DFT results

We ran PBE+D3(BJ) on ScSb3Se3Te3 in R3m and found that its ρ is 6.098 g/cc, its mean nearest-neighbor separation is 2.888 Å, its length of lattice vector a is 4.087 Å, its unit-cell edge length c is 58.17 Å and its mean distance d$_{avg}$ of the 6 nearest atoms from the Sc site is 2.842 Å. We ran PBEsol on Cu3 O4 Sn1 in No. 156 and found that its ρ is 6.207 g/cc, its mean nearest-neighbor separation is 1.973 Å, its length of lattice vector a is 3.271 Å, its unit-cell edge length c is 10.78 Å and its mean distance d$_{avg}$ of the 4 nearest atoms from the Cu site is 1.982 Å.